{"formula": "bare GaAs(110)", "case": "surface Ga atom (bonded to 3 As, and to N of the adsorbate; 0.1 Å above the adsorbate-free surface's top heavy atom) beside the adsorbed product of the step SiH3(NiPr2) → SiH3* + NiPr2*, coverage 0.74 per nm²", "xc": "r2SCAN+rVV10", "remark": "the product may have lower forms", "smallest bond length d(Ga–As) [Å]": 2.43, "largest bonded Ga–As distance [Å]": 2.62, "length of the Ga-N bond to the adsorbed species [Å]": 1.86}